Simulation summary

scandium germanide ScGe [Cmcm, orthorhombic], element: Ge by PBEsol, harmonic => lowest Γ-point optical phonon frequency (PBEsol, negative if imaginary) 116 cm⁻¹, highest Γ-point phonon frequency without LO-TO splitting (PBEsol) 269 cm⁻¹, PBEsol frequency of the softest cell-doubling mode (negative values denote imaginary modes) 62 cm⁻¹, GGA-PBEsol frequency of the leading phonon instability (negative, 0 if absent) 0 cm⁻¹, PBEsol highest phonon frequency ω_max 278 cm⁻¹, PBEsol mean phonon frequency ⟨ω⟩ 189 cm⁻¹